DFT results

## hydroxyl-covered monoclinic HfO2(-111) with OH densities of 2.3 nm⁻² (terminal) and 2.3 nm⁻² (bridging), C atom (in C8H11O2Si; bonded to 3 H and O; one of 2 alike) of the adsorbed product of the step O-H* + SiPh(OMe)3 → O-SiPh(OMe)2* + MeOH, coverage 0.76 per nm²
r2SCAN ΔSCF on r2SCAN+rVV10 geometries results
remark: not checked against measurements; the product may have lower forms
initial-state part of the C 1s shift (relative to C bonded to 3 H and O in gaseous SiPh(OMe)3): 0.19 eV